optB88-vdW predicts that the (010) surface of HfZr2TiN2 (Amm2) (15.2 Å film) has a work function of 2.81 eV.